Simulation summary

| formula | space group | case | functional | remark | electron affinity χ [eV] |
|---|---|---|---|---|---|
| Pb4S5Sn | No. 87 | (100) surface plane, thickness t = 18.6 Å | r²SCAN+rVV10 | doubtful: the cells may differ in a second way, such as a distortion that only some of them made, so their differences needn't come from the stated change | 3.56 |